Relaxed structures from a DFT study of a free-standing (011) film of 8 cation layers cut from polar orthorhombic (Pca21) HfO2; polar axis c, with 3 NH3 taken up on each face per 37 Å² cell

They can include metastable forms, forms that only their symmetry keeps from distorting, and reference structures, such as a clean host or a free molecule. Many lattices were held, and may come from another functional. Learned potentials proposed many of the starting structures, and made any amorphous part.

A film (18 H, 16 Hf, 6 N and 32 O atoms), relaxed in r2SCAN+rVV10:
72
Lattice="5.2247 0 0 0 7.1084 0 0 0 33.6" pbc="T T F"
H 3.123 1.615 7.017
N 2.578 1.954 7.804
H 4.751 0.163 7.861
H 1.786 1.318 7.903
H 0.876 6.347 7.925
H 4.57 3.173 8.105
H 0.991 3.334 8.096
H 5.222 4.658 8.413
N 0.126 3.648 8.549
N 0.141 6.763 8.487
H 3.112 1.801 8.668
H 3.058 4.476 9.891
O 4.11 1.648 10.381
O 1.453 1.721 10.474
Hf 0.225 0.074 10.563
O 3.619 4.524 10.67
Hf 0.217 3.316 10.85
O 1.044 5.221 10.764
Hf 2.869 1.621 12.084
O 4.029 6.833 12.056
O 1.41 0.071 12.356
Hf 2.468 5.353 12.361
O 1.723 3.348 12.499
O 4.446 2.881 12.557
O 3.805 5.079 13.93
Hf 5.059 6.98 14.041
O 3.325 1.059 14.114
O 1.215 5.346 14.074
Hf 0.177 3.53 14.254
O 0.755 1.558 14.6
O 4.091 3.298 15.762
Hf 2.497 1.706 15.915
O 1.506 3.567 15.889
Hf 2.823 5.173 15.867
O 4.549 6.418 15.938
O 1.9 6.868 16.362
O 3.816 1.508 17.5
O 1.219 1.784 17.675
Hf 5.085 3.368 17.726
Hf 0.171 7.069 17.739
O 3.36 4.622 17.759
O 0.769 5.101 18.124
O 4.029 6.832 19.269
Hf 2.777 1.607 19.397
O 1.412 0.007 19.484
Hf 2.445 5.277 19.512
O 4.525 2.792 19.573
O 1.85 3.312 19.912
O 3.857 5.011 20.999
Hf 5.026 6.914 21.212
O 3.319 1.04 21.291
O 1.254 5.341 21.327
Hf 0.172 3.467 21.437
O 0.749 1.499 21.762
O 3.943 3.24 22.838
Hf 2.835 5.098 22.882
Hf 2.487 1.74 23.037
O 1.457 3.51 23.102
O 4.424 6.387 23.052
H 0.793 6.691 23.607
O 1.775 6.828 23.579
N 3.109 1.701 25.065
H 0.326 3.519 25.063
N 3.091 4.761 25.13
H 4.111 1.795 25.207
H 3.156 3.749 25.307
H 3.924 5.216 25.492
H 2.821 0.894 25.608
H 2.276 5.078 25.654
N 0.564 3.571 26.054
H 1.329 2.907 26.167
H 5 3.215 26.583

A film (18 H, 16 Hf, 6 N and 32 O atoms), relaxed in r2SCAN+rVV10:
72
Lattice="5.2247 0 0 0 7.1084 0 0 0 34" pbc="T T F"
H 3.139 1.599 7.023
N 2.593 1.939 7.808
H 4.768 0.151 7.866
H 1.801 1.303 7.908
H 0.892 6.334 7.936
H 4.585 3.159 8.113
H 1.006 3.32 8.103
H 0.012 4.645 8.417
N 0.156 6.751 8.495
N 0.141 3.635 8.556
H 3.126 1.787 8.673
H 3.073 4.467 9.898
O 4.124 1.639 10.389
O 1.467 1.711 10.481
Hf 0.24 0.064 10.57
O 3.633 4.515 10.677
O 1.058 5.212 10.772
Hf 0.231 3.307 10.857
Hf 2.883 1.613 12.091
O 4.043 6.824 12.064
O 1.424 0.062 12.364
Hf 2.482 5.344 12.369
O 1.737 3.339 12.506
O 4.46 2.872 12.565
O 3.818 5.071 13.939
Hf 5.073 6.971 14.048
O 3.339 1.051 14.122
O 1.228 5.337 14.082
Hf 0.191 3.521 14.263
O 0.769 1.548 14.609
O 4.107 3.291 15.772
Hf 2.512 1.698 15.923
O 1.522 3.559 15.896
Hf 2.838 5.164 15.877
O 4.564 6.41 15.946
O 1.915 6.859 16.371
O 3.831 1.501 17.508
O 1.235 1.776 17.684
Hf 5.1 3.36 17.737
Hf 0.186 7.061 17.745
O 3.376 4.613 17.77
O 0.785 5.093 18.134
O 4.04 6.825 19.274
Hf 2.792 1.6 19.407
O 1.423 0 19.493
Hf 2.461 5.272 19.523
O 4.542 2.779 19.583
O 1.865 3.307 19.922
O 3.882 5.004 21.003
Hf 5.039 6.907 21.21
O 3.332 1.027 21.301
O 1.281 5.342 21.345
Hf 0.194 3.46 21.449
O 0.768 1.486 21.773
O 3.953 3.228 22.832
Hf 2.861 5.078 22.896
Hf 2.5 1.734 23.048
O 1.473 3.501 23.104
O 4.455 6.37 23.06
H 0.82 6.672 23.564
O 1.803 6.825 23.606
N 3.168 1.732 25.054
N 3.045 4.711 25.153
H 4.105 2.048 25.28
H 3.003 3.691 25.313
H 4.677 7.088 25.466
H 2.256 5.119 25.646
H 3.905 5.091 25.558
H 1.015 6.817 25.676
H 2.857 1.11 25.789
N 0.109 6.623 26.096
H 0.076 0.016 26.977

A film (18 H, 16 Hf, 6 N and 32 O atoms), relaxed in r2SCAN+rVV10:
72
Lattice="5.2247 0 0 0 7.1084 0 0 0 33.7" pbc="T T F"
H 4.026 1.483 6.99
N 3.432 1.828 7.736
H 2.698 1.134 7.874
H 0.275 0.335 7.994
H 0.351 3.029 8.04
H 1.999 3.189 8.008
H 1.49 6.35 8.032
H 0.989 4.531 8.105
N 1.129 3.57 8.405
H 3.949 1.809 8.62
N 0.781 6.805 8.597
H 4.77 5.454 9.493
O 4.689 4.889 10.288
O 2.348 1.813 10.401
O 5.063 1.776 10.461
O 2.061 5.346 10.563
Hf 1.203 0.147 10.671
Hf 1.138 3.501 10.733
Hf 3.724 1.782 11.979
Hf 3.576 5.302 12.027
O 2.625 0.04 12.212
O 5.125 6.951 12.232
O 2.572 3.502 12.251
O 5.101 3.566 12.345
O 4.153 1.714 14.043
O 1.454 5.289 14.144
O 4.128 5.307 14.068
O 1.433 1.728 14.161
Hf 0.405 7.054 14.322
Hf 0.42 3.512 14.361
Hf 2.913 1.724 15.676
Hf 2.906 5.292 15.696
O 1.887 3.509 15.879
O 1.862 7.062 15.878
O 4.41 3.503 15.975
O 4.403 7.067 15.962
O 3.434 1.729 17.725
O 3.441 5.286 17.734
O 0.752 1.731 17.827
O 0.736 5.282 17.811
Hf 4.929 3.498 18.025
Hf 4.937 7.069 18
Hf 2.196 5.288 19.341
Hf 2.216 1.721 19.371
O 1.184 3.505 19.539
O 1.164 7.063 19.552
O 3.717 7.089 19.631
O 3.688 3.483 19.654
O 0.045 5.276 21.447
O 2.742 5.341 21.354
O 2.716 1.618 21.465
O 5.215 1.814 21.49
Hf 4.117 3.556 21.72
Hf 4.265 7.078 21.672
Hf 1.414 1.921 23.027
Hf 1.479 5.275 22.965
O 0.555 0.011 23.136
O 2.779 3.55 23.237
O 0.269 3.588 23.297
O 3.151 6.665 23.41
H 3.067 0.121 24.205
N 1.838 1.469 25.101
H 3.896 3.58 25.08
N 1.49 5.341 25.293
H 1.631 6.301 25.596
H 1.128 1.011 25.665
H 2.343 2.105 25.706
H 2.267 4.798 25.654
H 0.62 4.959 25.69
H 5.145 2.903 25.828
N 4.412 3.598 25.964
H 3.816 3.256 26.71
